DFT results

With r2SCAN with HSE06 band edges, we obtain for Li on Ca's site in CaWO4 [I41/a] (remark: further charges may be stable) a unpaired electrons (charge 0) of 1 and a unpaired electrons (charge -1) of 0.00.
Calculations on a vacancy on the As sublattice (V_{As}) in chalcopyrite MgSnAs2 with r2SCAN+rVV10 with HSE06 band edges yield a unpaired electrons (charge +1) of 0.00, a unpaired electrons (charge 0) of 1 and a unpaired electrons (charge -1) of 0.00.